We ran r²SCAN on a GdSi$_{2}$/Si(001) Schottky junction, with Te segregation and found that its interfacial energy γ is 0.64 J m⁻². When Fm-3m HoAs(100) on Pnma TaVO5(100) is calculated with r2SCAN+rVV10, the shortest nearest-neighbor distance across the interface is 2.18 Å and the interfacial dipole energy is -1.92 eV.